Calculated properties

A pair made of a substitutional Zn impurity and a substitutional Pt impurity (Zn_Si–Pt_Si) in c-elemental silicon (charge -1, spin 1/2, about Cs symmetry, nucleus: Si with 4 Si at 2.36 Å, 5.99 Å from the atom with the most spin, mean of 2 alike) was studied in HSE06 (remark: sensitive to the k-mesh; the isotropic part lacks core polarization), where its isotropic ²⁹Si hyperfine coupling a equals -17.3 MHz and its axial ²⁹Si hyperfine coupling b (A∥ = a + 2b) equals -2.18 MHz.